compound  system  method  remark  result
Si₂H₆* → SiH₃SiH₂* + H* on Rh(111) precovered with 6.0 Cl/nm²  1.01 nm² cell  harmonic transition-state theory on RPBE//rev-vdW-DF2  the saddle has no imaginary mode on a rigid slab; the saddle is mainly another motion than the bond's breaking  decadic logarithm of the reactive sticking coefficient at 300 °C in the absence of blocking by the layer -7.0
reaction Ru(EtCp)(dmpd)* → Ru(CH3C(CH)CHC(CH2)CH3)(EtCp)* + H* on Ru(0001) precovered with 10.1 H per nm²  1.59 nm² cell, dmpd: 2,4-dimethylpentadienyl  harmonic transition-state theory on RPBE//rev-vdW-DF2  the search may have missed a lower arrangement of the layer; any barrier to entering the layer is left out; may be too fast, as any rise to the separated fragments isn't counted  decadic logarithm of the reactive sticking coefficient at 300 °C in the absence of blocking by the layer -22.5
the reaction H2O* → OH* + H* on Si-terminated tetragonal MoSi2(112) precovered with 12.1 O per nm²  1.24 nm² cell  harmonic transition-state theory on optB88-vdW//rev-vdW-DF2  the same calculation in rev-vdW-DF2 missed its lab check on clean surfaces' barriers; the layer has a lower arrangement that the search missed; the surface itself rearranges; may include a further rebuilding of the surface; any barrier to entering the layer is left out  decadic logarithm of the reactive sticking coefficient at 300 °C in the absence of blocking by the layer 0.0
MoF₆* → MoF₅* + F* on Mo(110) precovered with 10.7 H/nm²  1.12 nm² cell  harmonic transition-state theory on optB88-vdW//rev-vdW-DF2  the same calculation in rev-vdW-DF2 missed its lab check on clean surfaces' barriers; the barrier may be too low, as DFT didn't follow the whole path; no saddle was found on the path; may be too fast, as any rise to the separated fragments isn't counted  decadic logarithm of the reactive sticking coefficient at 300 °C in the absence of blocking by the layer 0.0
formation of SiH₂Cl* and Cl* from SiH₂Cl₂* on the Co/Si-terminated CoSi(100) slab with Co preadsorbed at an areal density of 20.5 nm⁻²  1.17 nm² cell  harmonic transition-state theory on RPBE//rev-vdW-DF2  the saddle is mainly another motion than the bond's breaking; further bonds break past the saddle  log10 of the reactive sticking coefficient at 300 °C -7.3
C₂H₂* dissociation to CHC* + H* over O-precovered (13.7 nm⁻²), Al-terminated θ-CuAl₂(001)  1.46 nm² cell  harmonic transition-state theory on optB88-vdW//rev-vdW-DF2  the same calculation in rev-vdW-DF2 missed its lab check on clean surfaces' barriers; the layer has a lower arrangement that the search missed; the surface itself rearranges; counts from the reactant's rearranged layer; may include a further rebuilding of the surface  decadic logarithm of the reactive sticking coefficient at 300 °C in the absence of blocking by the layer -8.7
reaction N2H4* → 2 NH2* on Ir(111) precovered with 1.9 (MeCp) per nm²  1.61 nm² cell  harmonic transition-state theory on r²SCAN+rVV10//rev-vdW-DF2  the same calculation in rev-vdW-DF2 missed its lab check on clean surfaces' barriers; any barrier to entering the layer is left out  decadic logarithm of the reactive sticking coefficient at 300 °C in the absence of blocking by the layer 0.0